DFT results

the reaction Ru(EtCp)(dmpd)* + O* → Ru(CH3C(CH2)CHC(CH2)CH2)(EtCp)* + OH* on Ru(10-15) (dmpd: 2,4-dimethylpentadienyl) was studied in harmonic transition-state theory on r2SCAN+rVV10//rev-vdW-DF2 (remark: the same calculation in rev-vdW-DF2 missed its lab check on barriers; an adsorbate's ring lies on the surface, and has nearly left its metal; the barrier may be far too high, as the path may not begin at the reactant's lowest pose), where its log10 of the backward rate constant in site⁻¹ s⁻¹ at 300 °C and unit coverages equals -11.0. The reaction Si2H5* + H* → SiH2* + SiH4(g) (elimination from an adsorbed fragment; the group's SiH3 leaves with the other site's H, and its Si atom bonds to that site) at the two atoms of one dimer (Ge-Si2H5 and Ge-H) on otherwise H-passivated Ge(001)-2×1 surface (2.56 nm² simulation cell) was studied in RPBE//r2SCAN+rVV10 (remark: not checked against measurements), where its energy of reaction to the separated products equals 0.92 eV, its energy change of reaction up to the adsorbed products equals 1.11 eV and its E_des (product) equals -0.19 eV. Within r2SCAN meta-GGA, an In atom (bonded to 5 O; 3.49 Å from the defect) at an O vacancy (charge +2; the missing O was bonded to 4 In; nearest metals In at 2.2 Å, In at 2.4 Å, In at 2.5 Å, In at 2.8 Å and Zn at 3.3 Å) in amorphous In-Ga-Zn oxide (In:Ga:Zn = 3:1:1) (remark: such values missed their lab check, which had only other elements; a learned potential made the glass; includes a lasting rearrangement of the glass) is found to have a nuclear quadrupole interaction constant C_Q(¹¹⁵In) of -353 MHz and a quadrupolar asymmetry parameter η_Q of 0.40. the F-43m phase of AlSb with O-for-Sb substitution at 6.25% of the Sb positions (doping level 1.1×10²¹ cm⁻³) (neutral-dopant supercell, cell held at the pristine r2SCAN+rVV10 lattice, point symmetry 3m at the site, spin-orbit coupling omitted) was studied in LAK on r2SCAN geometries (remark: not checked against measurements; other states lie between the host-like edges), where its theoretical E_g(doped) − E_g(undoped), taken between host-like band edges equals 0.094 eV. Within r2SCAN on r2SCAN+rVV10 geometries, a C atom (bonded to 3 H and C; one of 4 alike) of intact adsorbed Hf(NEtMe)4 on hydroxylated m-HfO2(-111) termination (per nm²: 2.3 terminal OH, 2.3 μ-OH, 2.3 H2O) (coverage 0.76 × 10¹⁴ cm⁻²) (remark: at best metastable, as a reacted form is lower; a bond of the surface opens) is found to have a Bader effective charge of carbon in the ground state of 0.01 e, a Q_Bader of C (final state, incl. core-hole charge) of -1.09 e, a Bader electrons gained by the adsorbate upon core-hole creation (overestimates the charge transfer) of 0.10 and an initial-state ΔBE(C 1s) range across like atoms (max − min) of 0.11 eV. Within r2SCAN meta-GGA, a Zn atom (bonded to 4 O; 3.79 Å from the defect) at interstitial H (charge +1; as a hydroxyl; nearest metals In at 2.4 Å, Zn at 2.4 Å, In at 2.7 Å, Zn at 2.7 Å and In at 2.7 Å) in amorphous indium zinc oxide with an atomic In:Zn ratio of 1:1 (remark: not checked against measurements; a learned potential made the glass; without the cell's charged background, about 0.2 eV higher per unit of positive charge; with the core hole its sign may differ) is found to have an initial-state chemical shift of the Zn 1s binding energy from its mean in the defect-free film of -0.27 eV and an initial-state contribution to the Zn 1s binding energy shift, referenced to the same atom with no defect present of -0.02 eV. The reaction Sn-O + H2O → Sn-OH + H-O of one molecule with one Sn-O bond in amorphous SnO2 (at one 1.93 Å bond picked for a low transition state, with the attacked Sn bonded to 5 O, and the leaving O to 2 Sn at an angle of 128° to the bond, with the molecule beside it, before it reacts) was studied in r2SCAN+rVV10 (remark: a learned potential made the glass), where its atoms-in-molecules (AIM) charge on the Sn undergoing attack equals 2.59 e, its net Bader charge on the departing O equals -1.28 e, its Bader charge of the oxygen from the molecule equals -1.34 e and its net Bader charge on the transferring H equals 0.65 e. Within PBEsol at r2SCAN's lattice, silicon incorporated on the antimony sublattice paired with tellurium incorporated on the antimony sublattice (SiSb–TeSb) in GaSb-I (charge state 0, Cs symmetry) is found to have an average distance between the defect Si and its 4 neighbouring Ga atoms in a supercell of 64 lattice sites sampled at a single k-point of 2.429 Å.